Calculated properties

| compound | symmetry | system | functional | total spin magnetic moment of the cell [Bohr magnetons] | largest local magnetic moment (spin contribution) [Bohr magnetons] |
|---|---|---|---|---|---|
| Cs₂As₃ | No. 69 | Pb_As defect (site 2 of 2), substitution level 1/18 | r2SCAN+rVV10 | 1 | 0.131 |
| Rb2KTlI4 | P2/m | neutral I vacancy (next to 2 K, 3 Rb and 1 Tl), 32-atom cell | DFT (PBEsol) | 1 | 0.189 |
| TiHf₂NbO₈ | No. 1 | neutral Va_Hf defect (site 2 of 2), simulation box of 36 atoms | HISS | 1 | 0.708 |
| CuTa₂O₆ | No. 71 | Ag_Cu defect (site 2 of 2), substitution level 1/4 | TASK | 2 | 0.651 |